DFT results

GFN1-xTB (tight binding) gives a neutral Ge-on-Si antisite defect (site 5 of 8) in GeSi8C3 (space group P3m1) (cell size N_atoms = 36) a D(E) averaged from about 0.4 eV below to about 0.4 eV above E_F of 0.162 states/eV per atom. DFT-r2SCAN predicts that Zr substituting for Sc (next to 1 Cu, 3 Ir and 4 Zn) in Sc4IrCuZn2 (space group R-3m) (1 in 16) (remark: doubtful: the average over energy may be far from the value at the Fermi level itself, and can even change the other way) has a D(E) averaged from about 0.4 eV below to about 0.4 eV above E_F of 0.578 states/eV per atom. DFT-PBE predicts that MoOSe (space group P213) has a D(E) averaged from about 0.4 eV below to about 0.4 eV above E_F of 0.856 states/eV per atom. rev-vdW-DF2 predicts that Ti2SSe2Te (space group P3m1) has a D(E) averaged from about 0.4 eV below to about 0.4 eV above E_F of 0.622 states/eV per atom. DFT-r2SCAN predicts that Hf2SSeTe2 (space group Cm) has a D(E) averaged from about 0.4 eV below to about 0.4 eV above E_F of 0.131 states/eV per atom. DFT-PBEsol gives a substitutional Zn impurity at the Ga site (site 3 of 3) in Al3Ga3N5As (space group Cm) (x_Zn = 11.1%) (remark: doubtful) a D(E) averaged from about 0.4 eV below to about 0.4 eV above E_F of 0.025 states/eV per atom. DFT-r2SCAN gives the niobium vanadium carbide Nb4V2C3 (space group C2/m) a D(E) averaged from about 0.4 eV below to about 0.4 eV above E_F of 0.505 states/eV per atom. DFT-PBE gives intermetallic AuAg9InBi (space group Amm2) a D(E) averaged from about 0.4 eV below to about 0.4 eV above E_F of 0.289 states/eV per atom. rev-vdW-DF2 predicts that Nb substituting for Pt (site 4 of 4) in Pt4S3Se5 (space group P3m1) (1 in 12) has a D(E) averaged from about 0.4 eV below to about 0.4 eV above E_F of 0.241 states/eV per atom. DFT-PBE gives a neutral Sb-on-In antisite defect in magnesium indium antimonide Mg4InSb (space group R-3m) (cell size N_atoms = 24) a D(E) averaged from about 0.4 eV below to about 0.4 eV above E_F of 0.280 states/eV per atom. DFT-PBE predicts that a substitutional vanadium impurity at the Ti site (site 3 of 3) in ordered Zr0.25Ti0.75Si (space group Pm) (x_V = 16.7%) has a D(E) averaged from about 0.4 eV below to about 0.4 eV above E_F of 0.465 states/eV per atom. DFT (LDA) predicts that the iridium niobium vanadium oxide Ir2NbVO8 (space group Pmmm) has a D(E) averaged from about 0.4 eV below to about 0.4 eV above E_F of 0.437 states/eV per atom, a spin polarization near the Fermi level of 23.88 % and a largest local spin magnetic moment μ_spin of 0.738 Bohr magnetons. DFT (LDA) gives a substitutional Zr impurity at the Ti site in TiGeSi (space group Fdd2) (x_Zr = 8.33%) a D(E) averaged from about 0.4 eV below to about 0.4 eV above E_F of 0.367 states/eV per atom. PW91 predicts that a substitutional Zn impurity at the Ga site in scandium gallium antimonide ScGaSb2 (space group R-3m) (x_Zn = 25%) has a D(E) averaged from about 0.4 eV below to about 0.4 eV above E_F of 0.656 states/eV per atom. RPBE gives Fe substituting for Ru in a sheet of RuOCl2 (under -1% of biaxial strain in its plane, 25% Fe) (remark: doubtful) a D(E) averaged from about 0.4 eV below to about 0.4 eV above E_F of 0.354 states/eV per atom and a spin polarization near the Fermi level of -29.67 %. GFN1-xTB (tight binding) predicts that 1T-TiS2 (remark: doubtful: it relaxed to a cell whose proportions differ from the given one's by over 8%) has a D(E) averaged from about 0.4 eV below to about 0.4 eV above E_F of 0.576 states/eV per atom. DFT-PBEsol gives Zn3Ag5 (space group Amm2) a D(E) averaged from about 0.4 eV below to about 0.4 eV above E_F of 0.270 states/eV per atom. MS2 predicts that a neutral vacant Pt site in intermetallic RuPt2 (space group Immm) (cell size N_atoms = 27) has a D(E) averaged from about 0.4 eV below to about 0.4 eV above E_F of 1.270 states/eV per atom. DFT-PBEsol predicts that the palladium iridium platinum germanide Pd3IrPt2Ge3 (space group Pm) has a D(E) averaged from about 0.4 eV below to about 0.4 eV above E_F of 0.346 states/eV per atom and a mixing enthalpy with respect to Pm PdPtGe and Pm PdIrGe of 11.49 meV atom⁻¹. DFT (LDA) gives intermetallic VW (space group Cmmm) (remark: doubtful) a D(E) averaged from about 0.4 eV below to about 0.4 eV above E_F of 0.868 states/eV per atom. DFT-r2SCAN predicts that a substitutional In impurity at the Ti site (site 2 of 2) in hafnium tungsten titanium oxide HfWTi2O8 (space group Cmm2) (site fraction 1/4) (remark: doubtful) has a D(E) averaged from about 0.4 eV below to about 0.4 eV above E_F of 0.280 states/eV per atom and a spin polarization near the Fermi level of 37.18 %. DFT-PBEsol gives the gold gallium tin antimonide Au2GaSn2Sb (space group P-4m2) (remark: doubtful) a D(E) averaged from about 0.4 eV below to about 0.4 eV above E_F of 0.490 states/eV per atom. DFT-PBEsol gives the niobium boride NbB2 (space group Cmmm) a D(E) averaged from about 0.4 eV below to about 0.4 eV above E_F of 0.324 states/eV per atom, a direction-averaged ω_p of 8.492 eV and an orientationally averaged ρλ figure of merit of 6.057 10⁻¹⁶ Ω m². DFT-r2SCAN gives ordered Hf0.5Zr0.5N (space group Pm) a D(E) averaged from about 0.4 eV below to about 0.4 eV above E_F of 0.300 states/eV per atom.